When Pd3AgCu2 (space group P-3m1) is calculated with r2SCAN, the E_form is -0.1 eV per atom.

We ran SevenNet-0 (machine-learned potential) on NaAuO2 (space group Cmcm) and found that its E_form is -0.8 eV per atom.

When Zn₂Ni₆C (space group Fm-3m, #225) is calculated with PET-OMat-S (machine-learned potential), the E_form is -0.2 eV per atom.

We ran r2SCAN on PZT 50/50 (space group Pm, #6) and found that its E_form is -2.6 eV per atom.

When Rb2TlKH4 (space group Cmmm) is calculated with r2SCAN, the E_form is -0.1 eV per atom.

We ran LDA on MgGeBi₂ (space group I-42d, #122) (remark: doubtful: it includes the strain energy of another functional's geometry) and found that its E_form is 0.1 eV per atom.

We ran rev-vdW-DF2 on In2TaAlB8 (space group P6/mmm) and found that its E_form is 0.0 eV per atom.

We ran LDA on TlPbNaBr₆ (space group P312, #149) (remark: doubtful: it includes the strain energy of another functional's geometry) and found that its E_form is -1.1 eV per atom.